r2SCAN predicts that Mg4 Ni1 (No. 87) has a volume of 18.6 Å³ per atom.

r2SCAN gives Eu1 F6 Pu1 (No. 225) a sizes of spin moments (with spin-orbit coupling, Eu) of 6.26 μB, a sizes of spin moments (with spin-orbit coupling, Pu) of 3.81 μB and a net spin moment (with spin-orbit coupling) of 10.82 μB per formula unit.